1. orthorhombic Ag2Rb2GeSe4 (Fddd): r2SCAN+rVV10 enthalpy of formation -0.74 eV atom⁻¹